Compound & Space group & System & Method & Remark & Result \\
\hline
Ag3Sn & Pm-3m & Li substituting for Ag, 1 in 24 & PBEsol & - & ΔE$_{sub}$ -0.79 eV \\
Cs$_4$HF$_3$ & Pm$\bar{3}$m, cubic & neutral H vacancy, pure-element reservoirs, 32-atom supercell & LDA & doubtful: it includes the strain energy of another functional's geometry & formation enthalpy 0.77 eV \\
NaLa2TlS4 & P2/m & - & r2SCAN & - & formation energy from the elements -1.93 eV atom⁻¹ \\
Cs$_2$KAu$_3$C$_6$ & C2/m, monoclinic & - & HSE06 & - & calculated band gap E$_g$ 2.96 eV \\
TiBr2 & C2/m & neutral Ti interstitial, 36-atom cell, Ti-rich & HSE06+D3(BJ) & doubtful: it includes the strain energy of another functional's geometry & formation enthalpy -1.13 eV \\
B2 IrAl & - & Pd-on-Ir substitution, sublattice concentration 1/16 & r2SCAN & - & DOS within ~0.4 eV of E$_F$ 0.321 states/eV per atom \\
In$_5$Al$_2$Sb$_7$ & P1, triclinic & - & HISS & - & calculated largest eigenvalue gap in the neighborhood of the Fermi level 1.006 eV; calculated HOMO-LUMO energy gap ΔE$_{HL}$ 1.006 eV \\
lead hexafluorozirconate & - & film, in (110) orientation,, ≈9 Å thick, F → Br substitution at the outermost F sites & HSE03 & - & IP 7.76 eV \\
Sr$_2$ZnIn$_2$ & C2/m, monoclinic & Ga-on-Zn substitution, sublattice concentration 1/6 & r2SCAN & - & ΔE$_{sub}$ -0.47 eV \\
CoAg & P$\bar{3}$m1, trigonal & Cd-on-Ag substitution (site 3 of 3), 16.7% Cd doping & LDA & - & DOS within ~0.4 eV of E$_F$ 0.878 states/eV per atom; spin polarization around the Fermi energy -55.02 %; cell spin magnetic moment 9.458 μB; maximum spin magnetic moment on a single atom 1.677 μB \\
Au$_5$Ag$_6$Cu & Immm, orthorhombic & neutral Ag vacancy (next to 4 Ag, 6 Au and 2 Cu), supercell size: 36 atoms & r2SCAN & - & average outward displacement of the defect's nearest neighbors -0.052 Å; maximum host-atom displacement 0.118 Å \\
KRhO2 & R-3m & N substituting for O, 12.5% N & HSE06 & - & calculated largest eigenvalue gap in the neighborhood of the Fermi level 1.585 eV; calculated HOMO-LUMO energy gap ΔE$_{HL}$ 1.585 eV; cell spin magnetic moment 1 μB; maximum spin magnetic moment on a single atom 0.387 μB \\